[the RPA on the spins' coupling (on r2SCAN+U's orbitals)] Mn2FeTaO6 in R3: FM stabilisation energy in the random-phase approximation (RPA) = -59 meV per magnetic atom
[the RPA on the spins' coupling (on r2SCAN+U's orbitals)] BaCoO2 in P3121: FM stabilisation energy in the random-phase approximation (RPA) = -75 meV per magnetic atom, superexchange interaction via one bridging anion in the random-phase approximation = -18.9 meV